In the lab, ZnSe (F-43m) shows a bulk modulus of 62.4 GPa (zincblende). When zincblende zinc selenide is calculated with r²SCAN0, the bulk modulus is 67 GPa.